formula, space group, system, functional, volume per atom [A^3/atom]
La5LuIn2N2, I4/mmm, -, LDA, 24
Au₂SiS₃, Cc, -, PBEsol, 21
Zr₂As, P4/nmm, -, HSE06, 20
Zr₂RuVN₄, P3m1, -, LDA, 10
Ca₃SnSe₄, P4/mmm, at 0.5 gigapascals, HSE06, 26
BaPb₄SnS₆, C2/m, -, HSE06, 27
L12 titanium trialuminide, Pm3̄m, -, r²SCAN, 15
MgZnSi₂P₄, I4̄, -, r²SCAN, 20
BaInSb, P3m1, -, PET-MAD-S 1.6 (machine-learned potential), 36
Ag₂In₂Se₃S, Pm, +1% strain applied along the [010] axis, PET-OMat-S (machine-learned potential), 28
Nb₂TiMo₃, Cmm2, -, PBEsol, 16
BeZn₂Se₂Te, P3m1, -, PET-OMat-S (machine-learned potential), 23
Rb₂LiIrBr₆, P3̄m1, +1.2% equibiaxial strain in (112̄0), PBEsol, 30
Cs₃K₂AuSb₂, R3̄m, +1.2% equibiaxial strain in (0001), PBEsol, 40
dihafnium silicide, I4/mcm, -, OFR2, 18
In₂GaP₃, I4̄m2, at 4 gigapascals, r²SCAN, 23